DFT results

amorphous InGaZnO4 of low density (5.53 g/cm³), O atom (bonded to 1 In, 1 Ga and 1 Zn; 3.42 Å from the defect) at interstitial H (charge +1; as a hydroxyl; nearest metals Zn at 2.5 Å, In at 2.6 Å, In at 2.6 Å, In at 2.7 Å and Ga at 2.9 Å) by HSE06 on r2SCAN geometries (remark: such values missed their lab check; a learned potential made the glass) -> ¹⁷O quadrupole coupling C_Q (eQV_zz/h) 4.96 MHz